Computed values

Ir(111) with one fcc-bound O atom per four top-layer Ir atoms (2×2 periodicity), C atom (in C2H5O; bonded to 3 H and C) of reacted Si(OEt)4 (split into C6H15O3Si (on Ir and O) and C2H5O (on Ir)), adsorbate coverage of 0.98 per nm² / PBEsol ΔSCF on r2SCAN+rVV10 geometries (remark: its lab check passed, but had no case like this; other products may be lower) / C 1s BE (vs. EF, one-point calibration to experiment) 283.61 eV